Simulation summary

bare Ni(111), ordered monolayer of the thiol C6HF5S (R-SH → RS* + ½ H2, R = pentafluorophenyl), 3.21 molecules per nm², 2 per cell by r²SCAN+rVV10 on rev-vdW-DF2 geometries (remark: this kind of calculation missed its lab check; such changes were mostly too negative) -> work function change upon coating -0.06 eV